Computed values

When InAs (space group F-43m) doped with Si to 1.1×10²¹ cm⁻³ (6.25% substitution of As) (ordered doping with neutral centers, lattice parameters constrained to undoped r2SCAN+rVV10 values, excluding spin-orbit coupling) is calculated with TASK on r2SCAN geometries (remark: the same calculation in HSE06 missed its lab check), the computed change in the band gap on doping (between the host-like band edges) is 0.036 eV. When the reaction Si-N + H2 → Si-H + H-N of one molecule with one Si-N bond in glassy Si₂N₂O (one typical 1.73 Å Si–N bond, bonded neighbours: 1 O and 3 N for the target Si, 3 Si for the outgoing N, whose back-bonds lie at 86° and 119° to the bond) is calculated with r2SCAN+rVV10 (remark: not checked against measurements; a learned potential made the glass), the energy of the molecule beside the bond before it reacts (relative to the free gas and the empty glass) is 0.90 eV.